Al1 Cr1 La3 S7 (P6₃), As_S (site 1 of 3), substitution level 1/14
functional: r²SCAN
substitution energy: 2.33 eV

Ir1 Ni5 (Amm2), Va_Ir⁰, 36-atom host supercell
functional: r²SCAN
avg. 1NN radial relaxation around the defect (+ outward, − inward): -0.052 Å
largest displacement of a host atom: 0.063 Å

In3Al2N2P3 (Imm2), (010) surface, 3.8 Å film
functional: r²SCAN
γ_surf: 0.76 J/m2

Ir8 Ru1 (I4/mmm)
functional: GGA-PBEsol
D(E) averaged from about 0.2 eV below to about 0.2 eV above EF: 0.829 states/eV per atom
arithmetic mean of the Voigt and Reuss shear moduli: 248.7 GPa
E_VRH: 613.8 GPa
elastic stiffness c11: 742.2 GPa
elastic stiffness c12: 157.8 GPa
elastic stiffness c13: 254.2 GPa

(001)-oriented C1 Si3 surface (Cmcm), slab thickness = 10.0 Å
functional: GGA-PBEsol
vacuum work function: 4.79 eV

NbVMo6 (P4/mmm), Ti substituting for Nb, 1 in 4
functional: BEEF-vdW
D(E) averaged from about 0.4 eV below to about 0.4 eV above EF: 0.593 states/eV per atom

As3 La2 P1 Pd4 (P4̄m2), As_Pd⁰ (site 2 of 3), pure-element reservoirs, 40-atom supercell
functional: optB88-vdW
remark: doubtful: it includes the strain energy of another functional's geometry
formation energy: 1.93 eV

Hf3GeO8 (P2/m), neutral Ge-on-Hf antisite (site 2 of 2), 24-atom cell, from the pure elements
functional: vdW-DF-cx
remark: doubtful: it includes the strain energy of another functional's geometry
formation energy: 6.35 eV

Ag9 Ga2 Sn1 (P4/mmm), Cd_Ag (site 2 of 4), substitution level 1/18
functional: GGA-PBEsol
remark: doubtful
D(E) averaged from about 0.4 eV below to about 0.4 eV above EF: 0.318 states/eV per atom

(110)-oriented Al1 Ni1 Rh2 surface (Fm3̄m), slab thickness = 8.3 Å
functional: HISS
D(E) averaged from about 0.2 eV below to about 0.2 eV above EF: 0.194 states/eV per atom
spin polarization ratio near the Fermi energy: -30.08 %
maximum local spin moment: 1.423 Bohr magnetons

(110)-oriented Ag1 Co1 Hf4 surface (P4/mmm), slab thickness = 4.5 Å
functional: mBEEF
vacuum work function: 3.82 eV

(010)-oriented Hf2 Si4 Ta3 surface (P2₁/c), slab thickness = 10.2 Å
functional: GGA-PBEsol
remark: doubtful: the average over energy may be far from the value at the Fermi level itself, and can even change the other way
D(E) averaged from about 0.2 eV below to about 0.2 eV above EF: 0.494 states/eV per atom

As3 In6 N2 P1 (P1), C_As (site 2 of 3), substitution level 1/6
functional: r²SCAN
substitution energy: 3.11 eV

Mg4 Rb1 Sb3 (P4/mmm), Va_Sb⁰ (4-fold site), pure-element reservoirs, 32-atom supercell
functional: r²SCAN
formation energy: 3.11 eV

Ag2HPO4 (P3112), Pb substituting for Ag (5-fold site), 1 in 6
functional: MGGAC
calculated widest band gap in the vicinity of the Fermi level: 1.438 eV
calculated E_LUMO − E_HOMO: 0.000 eV

Ag1 In1 Sr6 (C2/m), Hᵢ⁰, pure-element reservoirs, 32-atom supercell
functional: MS0
remark: doubtful: it includes the strain energy of another functional's geometry
formation energy: -0.84 eV

Nb2Pd (Fmmm)
functional: HSE06
D(E) averaged from about 0.4 eV below to about 0.4 eV above EF: 0.586 states/eV per atom

(001)-oriented Mg1 S2 Zn1 surface (Pnma), slab thickness = 13.7 Å
functional: LDA
EA: 3.69 eV

Ni1 Ru1 Sc1 Zn1 (F4̄3m)
functional: r2SCAN+SOC
D(E) averaged from about 0.4 eV below to about 0.4 eV above EF: 0.647 states/eV per atom

(110)-oriented At4 Ba4 Pb1 surface (C2/m), slab thickness = 9.6 Å
functional: TM
remark: doubtful: it includes the strain energy of another functional's geometry
γ_surf: 0.41 J/m2

B1 La1 Mn2 Si2 (P4/mmm), Sn_Si, substitution level 1/8
functional: r²SCAN
remark: doubtful
D(E) averaged from about 0.4 eV below to about 0.4 eV above EF: 0.440 states/eV per atom
spin polarization ratio near the Fermi energy: 11.64 %
net spin magnetization integrated over the cell: 8.054 Bohr magnetons

YPt2Cu (P4/mmm), neutral Cu vacancy, 32-atom cell
functional: r²SCAN
avg. 1NN radial relaxation around the defect (+ outward, − inward): -0.006 Å
largest displacement of a host atom: 0.117 Å

(110)-oriented Au1 C2 Na1 surface (P4/mmm), slab thickness = 7.9 Å
functional: HSE06
γ_surf: 0.15 J/m2

TaRh6Pt5 (Cmmm)
functional: BEEF-vdW
D(E) averaged from about 0.4 eV below to about 0.4 eV above EF: 1.161 states/eV per atom

(100)-oriented Mg1 O5 Ti1 Zr1 surface (C2/m), slab thickness = 10.0 Å
functional: HSE06
ionization potential (IP): 8.26 eV

(010)-oriented Au6 Sc1 Zr2 surface (C2/m), slab thickness = 7.7 Å
functional: r2SCAN+SOC
remark: doubtful: it includes the strain energy of another functional's geometry
γ_surf: 1.05 J/m2

(010)-oriented Nb1 O5 V1 surface (P2₁/m), slab thickness = 5.5 Å
functional: HSE06
γ_surf: 0.48 J/m2

C1 Y3, (112̄0)-oriented slab, thickness t ≈ 7 Å
functional: HISS+SOC
calculated band gap Eg: 0.00 eV

Pb8 S3 Se3 Te2 (Pm), Fᵢ⁰, pure-element reservoirs, 32-atom supercell
functional: optB88-vdW
remark: doubtful: it includes the strain energy of another functional's geometry
formation energy: -2.19 eV

Ag3 Pd4 Te1 (I4/mmm), Ag_Te⁰, pure-element reservoirs, 32-atom supercell
functional: HSE06
remark: doubtful: it includes the strain energy of another functional's geometry
formation energy: 0.56 eV

Cs3 Na1 S2 (P4̄m2)
functional: GGA-PBEsol
atomic volume: 38.9 A^3/atom

zeta-Cu₁₀Sn₃ (P6₃/m), Pb_Sn, substitution level 1/6
functional: r²SCAN
a-axis lattice constant: 7.291 Å
c: 7.902 Å
average nearest-neighbor distance at the 13-coordinate dopant site: 2.827 Å
volumetric strain based on volume per atom: 1.124 %